First-principles data

Calculations on Ti2PbC MAX phase (geometry optimized at the r²SCAN level) with r2SCAN + spin-orbit coupling yield a specific Sharvin conductance, (0001) plane of 0.206 ×10¹⁵ S/m², a specific Sharvin conductance, (10-10) plane of 0.671 ×10¹⁵ S/m², a specific Sharvin conductance, (11-20) plane of 0.668 ×10¹⁵ S/m² and a specific Sharvin conductance, (10-11) plane of 0.662 ×10¹⁵ S/m². With LAK, we obtain for Y2BiO2 (I4/mmm) (geometry optimized at the r²SCAN level) a specific Sharvin conductance, (001) plane of 0.0138 ×10¹⁵ S/m², a specific Sharvin conductance, (100) plane of 0.318 ×10¹⁵ S/m², a specific Sharvin conductance, (110) plane of 0.399 ×10¹⁵ S/m², a specific Sharvin conductance, (101) plane of 0.306 ×10¹⁵ S/m² and a specific Sharvin conductance, (111) plane of 0.391 ×10¹⁵ S/m². With LAK, we obtain for orthorhombic Ta2NiSe5 (r2SCAN-optimized geometry with lattice parameters a < b < c) (remark: without dispersion, so weakly bound layers or chains may lie too far apart) a specific Sharvin conductance, (111) plane of 0.116 ×10¹⁵ S/m². Calculations on AuCu3-type LaPb3 (geometry optimized at the r²SCAN level) with HSE06 yield a specific Sharvin conductance, (001) plane of 0.712 ×10¹⁵ S/m², a specific Sharvin conductance, (110) plane of 0.696 ×10¹⁵ S/m² and a specific Sharvin conductance, (111) plane of 0.687 ×10¹⁵ S/m². Calculations on LuCuSn (P63/mmc) (geometry optimized at the r²SCAN level) with HSE06 yield a specific Sharvin conductance, (0001) plane of 0.211 ×10¹⁵ S/m², a specific Sharvin conductance, (10-10) plane of 0.306 ×10¹⁵ S/m², a specific Sharvin conductance, (11-20) plane of 0.313 ×10¹⁵ S/m² and a specific Sharvin conductance, (10-11) plane of 0.300 ×10¹⁵ S/m². Calculations on Ni2VAl (Fm-3m) with TASK (remark: not checked against measurements; the lattice has imaginary phonons at 295 K in one or more functionals) yield a specific Sharvin conductance, (001) plane of 0.636 ×10¹⁵ S/m², a specific Sharvin conductance, (110) plane of 0.668 ×10¹⁵ S/m², a specific Sharvin conductance, (111) plane of 0.696 ×10¹⁵ S/m² and an orientation-averaged ballistic conductance per unit area of 0.670 ×10¹⁵ S/m². Calculations on YPdGe (Imm2) (r2SCAN structure, axes a < c < b) with r2SCAN + spin-orbit coupling yield a specific Sharvin conductance, (111) plane of 0.375 ×10¹⁵ S/m². Calculations on YNiGe2 (Cmcm) (r2SCAN-optimized geometry with lattice parameters a < c < b) with HSE06 yield a specific Sharvin conductance, (001) plane of 0.572 ×10¹⁵ S/m², a specific Sharvin conductance, (100) plane of 0.533 ×10¹⁵ S/m², a specific Sharvin conductance, (010) plane of 0.392 ×10¹⁵ S/m², a specific Sharvin conductance, (110) plane of 0.531 ×10¹⁵ S/m², a specific Sharvin conductance, (101) plane of 0.543 ×10¹⁵ S/m² and a specific Sharvin conductance, (011) plane of 0.566 ×10¹⁵ S/m².